Calculated properties

* As2Be2Mg (P-3m1): PET-OMat-S (machine-learned potential) volume 16 Å³/atom
* CuGa2SrZn (I-4m2): r2SCAN volume 20 Å³/atom